{"formula": "rock-salt RbBr", "sg": "Fm-3m", "xc": "phonons at Γ and the response to a field (r²SCAN)", "static permittivity, as AMSET was given it": 4.8, "polar phonon's effective energy [meV]": 15}
{"formula": "stannite Cu2HgGeTe4", "sg": "I-42m", "xc": "r²SCAN+rVV10", "bulk modulus [GPa]": 55}
{"formula": "V-Co compound VCo", "sg": "Fd-3m", "case": "(331) surface", "xc": "r2SCAN meta-GGA", "work function [eV]": 4.17}
{"formula": "MgZnSi2Sb4", "sg": "I-4", "xc": "AMSET without the carriers' screening of phonons (r²SCAN's bands fitted to HSE06's, with spin-orbit coupling)", "mobility of holes at 600 K by AMSET [cm²/(V s)]": 250, "Seebeck coefficient with 10¹⁹ holes per cm³ at 600 K by AMSET [μV/K]": 322, "mobility of holes at 600 K by AMSET along the second-best axis [cm²/(V s)]": 232, "rate at which polar phonons scatter holes in the pure crystal at 600 K [per ps]": 15.1, "share of polar phonons in the pure crystal's scattering of holes at 600 K [%]": 83, "conductivity with 10¹⁹ holes per cm³ at 600 K by AMSET [S/cm]": 215}
{"formula": "gallium aluminum nitride GaAl2N3", "sg": "Cm", "xc": "r²SCANh", "static dielectric constant": 8.5}
{"formula": "Mg2MnF6", "sg": "P42/mnm", "xc": "r²SCAN+U+rVV10", "shear modulus [GPa]": 43, "Young's modulus [GPa]": 114}
{"formula": "Fe-Co-Ga compound FeCo5Ga2", "sg": "I4/mmm", "xc": "r2SCAN meta-GGA", "magnetic moment [μB/atom]": 1.36}
{"formula": "CuAlOSe", "sg": "P4/nmm", "xc": "r2SCAN meta-GGA", "magnetic moment [μB/atom]": 0.00}
{"formula": "Ti3W2O12", "sg": "Pbcn", "xc": "r²SCANh", "static dielectric constant": 26.1}
{"formula": "zirconium nickel arsenide Zr3Ni4As4", "sg": "Immm", "xc": "r2SCAN meta-GGA", "formation energy [eV/atom]": -0.82}
{"formula": "CaAu", "sg": "Cmcm", "xc": "r²SCAN+rVV10", "width of the hyperbolic range of photon energy [eV]": 0.00, "chroma C*": 15, "lightness L*": 74, "redness a*": 13, "yellowness b*": 7, "least plasma energy over polarisations [eV]": 4.12}
{"formula": "calcium monophosphide", "sg": "P-62m", "xc": "PBEsol, with HSE06's band energies", "weighted electron mobility, the mobility times the density-of-states mass to the power 3/2 [cm²/(V s)]": 55, "weighted hole mobility, the mobility times the density-of-states mass to the power 3/2 [cm²/(V s)]": 39, "hole mobility in the basal plane, where the crystal is tetragonal, trigonal or hexagonal [cm²/(V s)]": 74, "electron mobility along c, where the crystal is tetragonal, trigonal or hexagonal [cm²/(V s)]": 240, "ambipolar mobility [cm²/(V s)]": 90}
{"formula": "YSb3Se6", "sg": "P21/m", "xc": "r²SCAN+rVV10", "volume [Å³/atom]": 28.6}
{"formula": "zinc cobalt iron oxide ZnCoFe4O8", "sg": "F-43m", "xc": "Boltzmann equation in the hybrid HSE06", "remark": "without scattering by spins", "ratio of the best direction's lattice thermal conductivity to the worst's at 300 K by the Boltzmann equation in HSE06": 1.00, "lattice thermal conductivity in its worst direction at 300 K by the Boltzmann equation in HSE06 [W/(m K)]": 18.89, "mean lattice thermal conductivity in HSE06 at 300 K [W/(m K)]": 18.89}
{"formula": "barium aluminum titanium oxide BaAl2Ti2O8", "sg": "P-3", "xc": "HSE06 hybrid DFT", "computed band gap [eV]": 6.58}
{"formula": "copper hafnium selenide Cu4HfSe4", "sg": "P-43m", "xc": "r2SCAN meta-GGA", "formation energy [eV/atom]": -0.57}